DFT results

r²SCAN gives the (010) surface of In5PAsSb3 in Imm2 (4.5 Å film) an ionization energy of 4.97 eV.
r²SCAN predicts that As2 Ga3 Sb1 in R3, no. 146 has a lattice constant a of 7.107 Å and a lattice constant c of 20.33 Å.
MVS gives C2 Hf2 N3 Nb3 (100) in C2/m, no. 12 (4.6 Å slab) a density of states within about 0.2 eV of the Fermi level of 0.647 states/eV per atom.
r²SCAN predicts that a neutral Te vacancy (site 4 of 6) in In6GaTe6Se in Cm (42-atom cell, from the pure elements) (remark: doubtful: it includes the strain energy of another functional's geometry) has a defect formation energy of 1.07 eV.
HSE06 gives As5 Ga6 P1 in R3, no. 146 a calculated widest gap near the Fermi level of 1.571 eV and a calculated gap between filled and empty levels of 1.571 eV.
TASK predicts that a neutral vacant H site (Va_H) (site 1 of 2) in Ca1 H4 O4 P2 in C2/c, no. 15 (calculated in a cell of 66 atoms) has a net spin moment of the cell of 1 μB and a largest spin moment on one atom of 0.269 μB.
MS-B86bl gives Al2 C2 Ti3 W1 in P3m1, no. 156 a density of states within about 0.2 eV of the Fermi level of 0.346 states/eV per atom.
r²SCAN predicts that Ag1 Ba2 Sb4 Zn3 in P-4m2, no. 115 (remark: doubtful) has a density of states within about 0.4 eV of the Fermi level of 0.258 states/eV per atom.
PET-MAD-S 1.6+D3(BJ) (machine-learned potential) predicts that Cd1 Hg5 Mg2 Se2 Te6 in P1, no. 1 has a volume of 32.9 Å³/atom.
r²SCAN predicts that Si substituting for O in cubic BaZrO3 in Pm-3m (8.33% Si) (remark: doubtful) has a largest spin moment on one atom of 0.806 μB.
GGA-PBEsol gives a neutral O vacancy in BaW4O12 in Im-3m (34-atom cell) a density of states within about 0.4 eV of the Fermi level of 0.250 states/eV per atom.
r2SCAN+SOC predicts that TiNb2V2B6 in Cmmm has a density of states within about 0.4 eV of the Fermi level of 0.247 states/eV per atom.
PET-OMat-S (machine-learned potential) gives Ce1 Rh2 Sn2 (100) in P4/nmm, no. 129 (8.8 Å slab) a surface energy of 0.79 J/m2.
HSE06 predicts that Ag1 Ga1 Hg2 S3 Se1 in Cm, no. 8 has a mean electron mass of 0.10 m_e.
HISS gives ordered PbS0.5Te0.5 in R3m, no. 160 a calculated band gap of 1.54 eV.
HISS predicts that Ta substituting for Nb in Nb2C in Pbcn (1 in 16) has a density of states within about 0.4 eV of the Fermi level of 0.293 states/eV per atom.